Relaxed structures from a DFT study of interstitial Li at the perfect basal screw dislocation in AlN (P63mc)

They can include metastable forms and reference structures, such as a clean host or a free molecule. Learned potentials proposed many of the starting structures, and made any amorphous part.

The defect in the perfect supercell (Al288LiN288), relaxed in r2SCAN:
577
Lattice="16.144 -14.9349 0 16.144 14.9349 0 0 0 12.4276" pbc="T T T"
N 17.935 -13.034 0.004
Al 14.352 -12.462 0
N 19.731 -10.554 0
Al 12.559 -9.973 0
Al 17.937 -9.961 0.001
N 12.56 -8.074 0
N 17.938 -8.066 0
N 23.316 -8.071 0.001
Al 8.975 -7.487 0
Al 14.352 -7.479 0
Al 19.732 -7.476 0
N 8.973 -5.586 0
N 14.353 -5.581 0
N 19.732 -5.579 0
N 25.109 -5.584 0
Al 7.182 -5.002 0.001
Al 12.56 -4.993 0
Al 17.938 -4.989 0
Al 23.316 -4.992 0
N 7.174 -3.099 0
N 12.559 -3.094 -0.001
N 17.938 -3.09 0
N 23.316 -3.093 0
N 28.686 -3.1 0.004
Al 8.976 -2.509 0
Al 14.352 -2.503 0
Al 19.731 -2.501 0
Al 25.109 -2.505 0
N 8.974 -0.609 0.002
N 14.351 -0.603 0
N 19.732 -0.601 0
N 25.113 -0.606 0
Al 7.19 -0.015 0.006
Al 12.558 -0.016 0
Al 17.938 -0.013 0
Al 23.319 -0.015 0
N 7.175 1.882 0
N 12.555 1.884 0
N 17.938 1.888 -0.001
N 23.321 1.885 0
N 28.705 1.88 -0.001
Al 3.589 2.492 0.003
Al 8.972 2.474 0.001
Al 14.349 2.474 0
Al 19.732 2.475 0
Al 25.115 2.472 0
N 8.966 4.372 0
N 14.348 4.375 0
N 19.732 4.377 0
N 25.116 4.371 0
Al 7.175 4.967 0.002
Al 12.552 4.959 0
Al 17.937 4.963 0
Al 23.323 4.959 -0.001
N 12.55 6.858 0
N 17.938 6.868 -0.001
Al 14.342 7.441 0.004
Al 19.734 7.447 0.001
Al 8.966 7.452 0.001
N 14.339 9.341 0.007
N 19.735 9.361 0.005
Al 12.544 9.934 0.003
Al 17.936 9.929 0.002
Al 14.323 12.423 0.013
Al 3.64 -2.598 0.089
Al 1.759 0.033 0.057
N 6.273 -0.613 1.549
Al 4.482 -0.025 1.547
N 4.479 1.872 1.546
N 15.247 11.836 1.55
N 15.248 -13.052 1.554
Al 17.034 -12.445 1.565
N 11.664 -10.564 1.553
N 17.041 -10.554 1.555
Al 15.246 -9.967 1.554
Al 20.629 -9.965 1.555
N 9.87 -8.075 1.553
N 15.248 -8.07 1.553
N 20.627 -8.069 1.554
Al 11.664 -7.484 1.553
Al 17.041 -7.477 1.554
Al 22.421 -7.479 1.554
N 6.291 -5.595 1.556
N 11.664 -5.585 1.553
N 17.042 -5.58 1.554
N 22.42 -5.581 1.554
Al 9.872 -4.998 1.554
Al 15.249 -4.99 1.553
Al 20.627 -4.989 1.554
Al 26.004 -4.996 1.555
N 4.517 -3.127 1.602
N 9.869 -3.097 1.553
N 15.249 -3.091 1.553
N 20.627 -3.09 1.553
N 26.004 -3.096 1.555
Al 6.304 -2.513 1.566
Al 11.664 -2.506 1.553
Al 17.042 -2.501 1.553
Al 22.42 -2.503 1.554
Al 27.794 -2.508 1.557
N 0.886 -0.607 1.569
N 11.661 -0.606 1.554
N 17.041 -0.601 1.553
N 22.422 -0.603 1.553
N 27.804 -0.608 1.552
Al 9.87 -0.017 1.555
Al 15.248 -0.014 1.553
Al 20.628 -0.014 1.553
Al 26.009 -0.017 1.553
Al 31.377 -0.015 1.562
N 9.864 1.882 1.554
N 15.246 1.886 1.553
N 20.629 1.887 1.553
N 26.012 1.882 1.553
Al 6.277 2.473 1.553
Al 11.659 2.472 1.554
Al 17.041 2.474 1.553
Al 22.424 2.473 1.553
Al 27.805 2.472 1.553
N 6.274 4.37 1.553
N 11.656 4.371 1.554
N 17.04 4.375 1.552
N 22.424 4.374 1.553
Al 9.863 4.961 1.554
Al 15.245 4.959 1.554
Al 20.631 4.96 1.553
Al 26.014 4.96 1.553
N 9.861 6.86 1.554
N 15.246 6.861 1.555
N 20.631 6.864 1.553
Al 11.654 7.447 1.555
Al 17.038 7.447 1.555
Al 22.431 7.44 1.554
N 11.653 9.347 1.556
N 17.04 9.352 1.552
Al 15.241 9.932 1.555
Al 20.644 9.904 1.574
Al 17.037 12.428 1.556
N 17.937 -13.053 3.107
Al 14.348 -12.46 3.109
N 14.353 -10.562 3.107
N 19.731 -10.564 3.106
Al 12.558 -9.972 3.107
Al 17.939 -9.966 3.109
N 12.56 -8.073 3.106
N 17.939 -8.069 3.107
N 23.315 -8.074 3.107
Al 8.976 -7.489 3.107
Al 14.352 -7.48 3.107
Al 19.731 -7.478 3.108
N 8.977 -5.588 3.108
N 14.354 -5.582 3.107
N 19.731 -5.58 3.107
N 25.108 -5.585 3.108
Al 7.187 -5.004 3.11
Al 12.561 -4.994 3.107
Al 17.938 -4.989 3.107
Al 23.316 -4.992 3.108
N 7.189 -3.102 3.112
N 12.56 -3.094 3.106
N 17.938 -3.09 3.107
N 23.316 -3.093 3.107
N 28.698 -3.098 3.107
Al 3.589 -2.513 3.126
Al 8.981 -2.508 3.109
Al 14.353 -2.503 3.106
Al 19.731 -2.501 3.107
Al 25.109 -2.505 3.108
N 3.586 -0.613 3.102
N 8.968 -0.608 3.106
N 14.351 -0.603 3.107
N 19.732 -0.601 3.107
N 25.113 -0.605 3.107
N 30.49 -0.611 3.109
Al 1.791 -0.015 3.118
Al 7.175 -0.019 3.108
Al 12.558 -0.016 3.107
Al 17.938 -0.013 3.107
Al 23.319 -0.015 3.106
Al 28.695 -0.018 3.108
N 7.171 1.879 3.106
N 12.555 1.884 3.107
N 17.938 1.887 3.107
N 23.321 1.884 3.106
N 28.701 1.881 3.107
Al 3.587 2.473 3.106
Al 8.967 2.472 3.107
Al 14.349 2.473 3.107
Al 19.732 2.473 3.107
Al 25.115 2.471 3.107
N 8.965 4.37 3.107
N 14.348 4.373 3.107
N 19.732 4.374 3.106
N 25.117 4.371 3.107
Al 7.173 4.963 3.107
Al 12.553 4.96 3.107
Al 17.937 4.958 3.107
Al 23.324 4.957 3.108
N 12.553 6.86 3.107
N 17.936 6.86 3.107
N 23.325 6.857 3.108
Al 14.346 7.447 3.108
Al 19.731 7.438 3.111
Al 8.965 7.451 3.107
N 14.347 9.348 3.107
N 19.73 9.338 3.113
Al 12.551 9.936 3.107
Al 17.938 9.931 3.109
N 17.941 11.835 3.103
Al 14.346 12.424 3.109
N 15.248 -13.054 4.66
Al 17.039 -12.457 4.66
N 11.663 -10.564 4.66
N 17.042 -10.561 4.66
Al 15.248 -9.969 4.66
Al 20.628 -9.971 4.66
N 9.872 -8.076 4.66
N 15.249 -8.071 4.66
N 20.626 -8.073 4.66
Al 11.665 -7.485 4.66
Al 17.042 -7.478 4.66
Al 22.42 -7.482 4.66
N 6.283 -5.59 4.66
N 11.666 -5.585 4.66
N 17.042 -5.58 4.66
N 22.419 -5.583 4.66
Al 9.875 -4.998 4.66
Al 15.249 -4.991 4.66
Al 20.627 -4.99 4.66
Al 26.005 -4.996 4.66
N 4.492 -3.104 4.66
N 9.875 -3.097 4.66
N 15.249 -3.092 4.66
N 20.627 -3.091 4.66
N 26.007 -3.096 4.66
Al 6.288 -2.513 4.66
Al 11.667 -2.505 4.66
Al 17.042 -2.501 4.66
Al 22.42 -2.502 4.66
Al 27.8 -2.508 4.66
N 0.894 -0.612 4.661
N 6.277 -0.613 4.66
N 11.66 -0.606 4.66
N 17.042 -0.602 4.66
N 22.422 -0.603 4.66
N 27.801 -0.609 4.66
Al 4.487 -0.019 4.66
Al 9.867 -0.017 4.66
Al 15.248 -0.015 4.66
Al 20.628 -0.014 4.66
Al 26.007 -0.017 4.66
Al 31.386 -0.018 4.66
N 4.482 1.878 4.66
N 9.863 1.882 4.66
N 15.246 1.885 4.66
N 20.629 1.886 4.66
N 26.011 1.882 4.66
Al 6.277 2.473 4.66
Al 11.658 2.472 4.66
Al 17.04 2.473 4.66
Al 22.424 2.471 4.66
Al 27.803 2.472 4.66
N 6.276 4.37 4.66
N 11.656 4.371 4.66
N 17.04 4.373 4.66
N 22.425 4.37 4.66
Al 9.863 4.961 4.66
Al 15.245 4.96 4.66
Al 20.632 4.955 4.66
Al 26.013 4.959 4.66
N 9.862 6.86 4.66
N 15.245 6.861 4.66
N 20.633 6.856 4.66
Al 11.655 7.448 4.66
Al 17.038 7.445 4.66
Al 22.427 7.442 4.66
N 11.656 9.348 4.66
N 17.039 9.348 4.66
Al 15.243 9.934 4.66
Al 20.634 9.927 4.66
N 15.247 11.835 4.66
Al 17.037 12.422 4.66
N 17.937 -13.053 6.214
Al 14.348 -12.46 6.212
N 14.353 -10.562 6.214
N 19.731 -10.564 6.215
Al 12.558 -9.973 6.214
Al 17.939 -9.965 6.212
N 12.56 -8.074 6.214
N 17.939 -8.069 6.213
N 23.315 -8.074 6.214
Al 8.976 -7.489 6.213
Al 14.352 -7.48 6.213
Al 19.731 -7.477 6.213
N 8.977 -5.588 6.213
N 14.354 -5.582 6.214
N 19.731 -5.58 6.214
N 25.108 -5.585 6.213
Al 7.187 -5.004 6.21
Al 12.561 -4.994 6.214
Al 17.938 -4.989 6.214
Al 23.316 -4.992 6.213
N 7.189 -3.102 6.208
N 12.56 -3.094 6.214
N 17.938 -3.09 6.214
N 23.316 -3.093 6.213
N 28.698 -3.098 6.214
Al 3.589 -2.513 6.195
Al 8.981 -2.508 6.211
Al 14.353 -2.503 6.214
Al 19.731 -2.501 6.214
Al 25.109 -2.505 6.212
N 3.585 -0.613 6.219
N 8.968 -0.608 6.214
N 14.351 -0.603 6.214
N 19.732 -0.601 6.214
N 25.113 -0.605 6.214
N 30.49 -0.611 6.212
Al 1.791 -0.015 6.203
Al 7.175 -0.019 6.213
Al 12.558 -0.016 6.213
Al 17.938 -0.013 6.214
Al 23.319 -0.015 6.214
Al 28.695 -0.018 6.212
N 7.171 1.879 6.215
N 12.555 1.884 6.213
N 17.938 1.887 6.214
N 23.321 1.884 6.214
N 28.701 1.881 6.214
Al 3.587 2.473 6.214
Al 8.967 2.472 6.214
Al 14.349 2.473 6.214
Al 19.732 2.473 6.214
Al 25.115 2.471 6.214
N 8.965 4.37 6.214
N 14.348 4.373 6.214
N 19.732 4.374 6.215
N 25.117 4.371 6.214
Al 7.173 4.962 6.214
Al 12.554 4.96 6.213
Al 17.937 4.958 6.214
Al 23.324 4.957 6.213
N 12.553 6.86 6.213
N 17.936 6.86 6.214
N 23.325 6.857 6.212
Al 14.346 7.447 6.213
Al 19.731 7.438 6.21
Al 8.965 7.451 6.213
N 14.347 9.349 6.214
N 19.73 9.339 6.208
Al 12.551 9.936 6.213
Al 17.938 9.931 6.212
N 17.941 11.835 6.217
Al 14.346 12.424 6.212
N 4.517 -3.127 7.719
Al 20.644 9.904 7.747
N 15.248 -13.053 7.766
Al 17.034 -12.445 7.756
N 11.664 -10.564 7.768
N 17.041 -10.554 7.766
Al 15.246 -9.967 7.767
Al 20.629 -9.964 7.765
N 9.871 -8.075 7.768
N 15.248 -8.07 7.767
N 20.627 -8.069 7.767
Al 11.664 -7.484 7.767
Al 17.041 -7.477 7.766
Al 22.421 -7.479 7.766
N 6.291 -5.595 7.764
N 11.664 -5.585 7.768
N 17.042 -5.579 7.767
N 22.42 -5.581 7.767
Al 9.872 -4.998 7.767
Al 15.249 -4.99 7.767
Al 20.627 -4.989 7.767
Al 26.004 -4.996 7.766
N 9.869 -3.097 7.768
N 15.249 -3.091 7.767
N 20.627 -3.09 7.767
N 26.004 -3.096 7.765
Al 6.304 -2.513 7.755
Al 11.664 -2.506 7.767
Al 17.042 -2.501 7.767
Al 22.42 -2.503 7.767
Al 27.794 -2.508 7.763
N 0.887 -0.607 7.752
N 6.273 -0.613 7.772
N 11.661 -0.606 7.767
N 17.041 -0.601 7.767
N 22.422 -0.603 7.768
N 27.805 -0.608 7.768
Al 4.482 -0.025 7.773
Al 9.87 -0.017 7.765
Al 15.248 -0.014 7.767
Al 20.628 -0.014 7.768
Al 26.009 -0.017 7.768
Al 31.378 -0.015 7.759
N 4.478 1.872 7.775
N 9.864 1.882 7.767
N 15.246 1.886 7.767
N 20.629 1.887 7.768
N 26.012 1.882 7.768
Al 6.277 2.473 7.768
Al 11.659 2.472 7.766
Al 17.041 2.474 7.768
Al 22.424 2.473 7.768
Al 27.805 2.472 7.768
N 6.274 4.37 7.768
N 11.656 4.371 7.767
N 17.04 4.375 7.768
N 22.424 4.374 7.768
Al 9.863 4.961 7.766
Al 15.245 4.959 7.766
Al 20.631 4.96 7.767
Al 26.014 4.96 7.768
N 9.861 6.86 7.766
N 15.246 6.861 7.766
N 20.631 6.864 7.767
Al 11.654 7.448 7.766
Al 17.038 7.447 7.766
Al 22.431 7.439 7.766
N 11.653 9.348 7.765
N 17.04 9.353 7.769
Al 15.241 9.932 7.766
N 15.247 11.836 7.771
Al 17.037 12.427 7.765
Al 3.641 -2.597 9.232
N 17.935 -13.034 9.316
Al 14.352 -12.462 9.321
N 14.355 -10.564 9.322
N 19.731 -10.554 9.321
Al 12.559 -9.973 9.321
Al 17.937 -9.961 9.319
N 12.56 -8.074 9.321
N 17.938 -8.066 9.32
N 23.316 -8.071 9.32
Al 8.975 -7.487 9.321
Al 14.352 -7.479 9.32
Al 19.732 -7.476 9.32
N 8.973 -5.586 9.321
N 14.353 -5.581 9.321
N 19.732 -5.579 9.32
N 25.109 -5.584 9.32
Al 7.182 -5.002 9.319
Al 12.56 -4.993 9.321
Al 17.938 -4.989 9.32
Al 23.316 -4.992 9.32
N 7.174 -3.099 9.321
N 12.559 -3.094 9.321
N 17.938 -3.09 9.32
N 23.316 -3.093 9.32
N 28.686 -3.1 9.316
Al 8.976 -2.509 9.321
Al 14.352 -2.503 9.321
Al 19.731 -2.501 9.32
Al 25.109 -2.505 9.32
N 8.974 -0.609 9.319
N 14.351 -0.603 9.321
N 19.732 -0.601 9.321
N 25.113 -0.606 9.321
N 30.501 -0.613 9.323
Al 1.759 0.033 9.263
Al 7.19 -0.015 9.315
Al 12.558 -0.016 9.32
Al 17.938 -0.013 9.321
Al 23.319 -0.015 9.321
Al 28.699 -0.018 9.322
N 7.175 1.883 9.321
N 12.555 1.884 9.32
N 17.938 1.888 9.321
N 23.321 1.885 9.321
N 28.705 1.88 9.322
Al 3.589 2.492 9.318
Al 8.972 2.474 9.32
Al 14.349 2.474 9.321
Al 19.732 2.475 9.321
Al 25.115 2.472 9.321
N 8.966 4.372 9.32
N 14.348 4.375 9.321
N 19.732 4.377 9.321
N 25.116 4.371 9.321
Al 7.175 4.967 9.318
Al 12.552 4.959 9.32
Al 17.937 4.963 9.321
Al 23.323 4.959 9.321
N 12.55 6.858 9.32
N 17.938 6.868 9.322
N 23.324 6.86 9.322
Al 14.342 7.441 9.316
Al 19.734 7.447 9.319
Al 8.966 7.452 9.32
N 14.339 9.341 9.314
N 19.735 9.36 9.316
Al 12.544 9.934 9.318
Al 17.936 9.929 9.319
N 17.948 11.851 9.339
Al 14.323 12.423 9.308
N 3.57 -0.64 9.351
N 15.258 -13.063 10.874
Al 17.037 -12.443 10.874
N 11.664 -10.564 10.874
N 17.042 -10.554 10.874
Al 15.246 -9.965 10.874
Al 20.63 -9.961 10.874
N 9.871 -8.074 10.874
N 15.249 -8.069 10.874
N 20.627 -8.067 10.874
Al 11.664 -7.484 10.874
Al 17.041 -7.476 10.874
Al 22.421 -7.479 10.874
N 6.279 -5.582 10.874
N 11.664 -5.584 10.874
N 17.042 -5.578 10.874
N 22.421 -5.581 10.874
Al 9.872 -4.997 10.874
Al 15.249 -4.99 10.874
Al 20.628 -4.989 10.874
Al 26.004 -4.996 10.874
N 4.465 -3.084 10.874
N 9.868 -3.097 10.874
N 15.248 -3.091 10.874
N 20.627 -3.09 10.874
N 26.004 -3.096 10.874
Al 6.285 -2.507 10.874
Al 11.664 -2.505 10.874
Al 17.042 -2.501 10.874
Al 22.421 -2.502 10.874
Al 27.794 -2.509 10.874
Li 2.689 -1.414 10.874
N 0.931 -0.641 10.874
N 6.299 -0.606 10.874
N 11.661 -0.606 10.874
N 17.041 -0.601 10.874
N 22.422 -0.603 10.874
N 27.805 -0.609 10.874
Al 4.552 0.033 10.874
Al 9.87 -0.017 10.874
Al 15.248 -0.014 10.874
Al 20.628 -0.013 10.874
Al 26.009 -0.017 10.874
Al 31.397 -0.025 10.874
N 4.489 1.901 10.874
N 9.864 1.882 10.874
N 15.247 1.887 10.874
N 20.629 1.887 10.874
N 26.013 1.882 10.874
Al 6.292 2.489 10.874
Al 11.659 2.472 10.874
Al 17.041 2.475 10.874
Al 22.423 2.473 10.874
Al 27.805 2.472 10.874
N 6.278 4.38 10.874
N 11.656 4.371 10.874
N 17.04 4.378 10.874
N 22.423 4.374 10.874
Al 9.863 4.962 10.874
Al 15.245 4.961 10.874
Al 20.63 4.962 10.874
Al 26.013 4.96 10.874
N 9.861 6.861 10.874
N 15.244 6.866 10.874
N 20.63 6.868 10.874
Al 11.654 7.447 10.874
Al 17.037 7.448 10.874
Al 22.427 7.447 10.874
N 11.654 9.348 10.874
N 17.032 9.362 10.874
Al 15.217 9.905 10.874
Al 20.633 9.929 10.874
N 15.185 11.809 10.874
Al 16.934 12.337 10.874
N 14.355 -10.564 12.426
N 3.57 -0.64 12.398
N 30.5 -0.613 12.426
Al 28.699 -0.018 12.426
N 23.324 6.86 12.426
N 17.948 11.851 12.409
